Simulation summary

Calculations on C₂₈H₂₂CuN₄O₆ (#2) with r2SCAN+rVV10 yield a magnetisation of 0.020 T.
Calculations on BaGa(PO₄)₂ (#147) with DFT (r2SCAN) yield a magnetisation of 0.073 T and a spin polarisation at Fermi level of -100 %.
Calculations on K₂EuNb₆Cl₁₈ (#148) with DFT (r2SCAN) yield a magnetisation of 0.12 T.
Calculations on MgV₄O₁₀ (#2) with r2SCAN+U yield a magnetisation of 0.11 T.
With DFT (r2SCAN), we obtain for YbAl₃AmO₇ (#35) a magnetisation of 0.45 T and a spin polarisation at Fermi level of 100 %.
With DFT (r2SCAN), we obtain for Hf5Co4Cu (P4/mmm) a magnetisation of 0.25 T and a spin polarisation at Fermi level of 47 %.
With r2SCAN+U, we obtain for CuFe₂Ti₃(PO₄)₆ (#1) a magnetisation of 0.19 T.
With r2SCAN+U, we obtain for Ba₄CaCu₂Cr₄F₂₈ (#5) a magnetisation of 0.17 T.